{"compound": "orthorhombic Si2CN4", "space_group": "Aea2, no. 41", "system": "Mn(i) center, atoms exchanged with reservoirs of the pure elements", "method": "r²SCAN with HSE06 band edges", "remark": "a lower state may be missing; not checked against measurements", "formation energy with the Fermi level at midgap [eV]": 1.80, "equilibrium charge state for a mid-gap Fermi level [e]": 1}
{"compound": "α-NbO2", "space_group": "I41/a, no. 88", "system": "F(O) center, Wyckoff position 16f, coordinated by 3 Nb at 2.08 Å on average, all Δμ = 0", "method": "r²SCAN with HSE06 band edges", "remark": "a lower state may be missing; not checked against measurements", "formation energy with the Fermi level at midgap [eV]": -0.17, "equilibrium charge state for a mid-gap Fermi level [e]": 1}